Computed values

DFT-r2SCAN gives a silicon dopant on an yttrium site in C-type yttrium oxide (charge state -1, at the Y site coordinated by 6 O at 2.25–2.33 Å) (remark: such values missed their lab check, which had only other elements) an yttrium 3d initial-state core-level shift (CLS) in binding energy with respect to the pristine crystal, for the one atom with the lower value among 2 inequivalent types 4.1 Å from the center of the defect of -0.67 eV and an initial-state Y 3d core-level binding energy shift relative to the pristine crystal for an atom 4.1 Å from the defect center (higher value of 2 inequivalent site types at that distance) of -0.54 eV.